Simulation summary

Ge7Si (R3), As substituting for Si, 1 in 4 by GFN1-xTB (tight binding) → density of states within about 0.4 eV of the Fermi energy 0.234 states/eV per atom
Zn3Al2S6 (R3), Ga substituting for Zn, 1 in 9 by SevenNet-l3i5 (machine-learned potential) → substitutional energy 0.59 eV
rhombohedral AlInMgO4 (R3m, no. 160), neutral Mg on the Al site (Mg_Al), 28-atom supercell, referenced to the pure elements by DFT (PBE) (remark: doubtful: it includes the strain energy of another functional's geometry) → E_form 3.01 eV
trigonal ZnAgCeAs2 (P3m1, no. 156) by DFT (PBE) → highest spin magnetic moment among all atomic sites 0.896 μ_B
trigonal CrMo3N4 (P-3m1, no. 164) by DFT (PBEsol) → E_form -0.61 eV/atom
tetragonal ordered Zn0.5Cd0.5S (P-4m2, no. 115) by DFT (r2SCAN) (remark: doubtful: it includes the strain energy of another functional's geometry) → ΔE_mix vs. F-43m CdS and F-43m ZnS 18.32 meV per atom
chalcopyrite Ga0.5Al0.5P(110), film thickness 9.6 Å by DFT (PBE) → electron affinity 4.48 eV
Hf4ZrSe10 (C2/m), sheet, 1 layer by rev-vdW-DF2 (remark: doubtful) → electron band mass 0.35 m_e
monoclinic ReMoW2S8 (Pm, no. 6), nanosheet, number of layers: 1 by DFT (PBEsol) → density of states within about 0.2 eV of the Fermi energy 0.526 states/eV per atom
orthorhombic ordered Pt5TlAs0.5P0.5 (Pmmm, no. 47) by DFT (PBEsol) → volume 16.2 Å³/atom
TiNb2CN2 (P-3m1) by DFT (PBE) → cell length a 3.102 Å, lattice parameter c 7.618 Å
orthorhombic ordered Mg0.2Cd0.8S0.2Se0.8 (Imm2, no. 44), As substitutional on Se (As_Se) (site 2 of 4), As doping level: 25% by DFT (PBEsol) → cell length a 4.162 Å, lattice constant b 4.160 Å, lattice parameter c 31.03 Å, doped-site bond distance d_avg, averaged over the 4 nearest neighbours 2.631 Å, relative change in volume per atom -0.639 %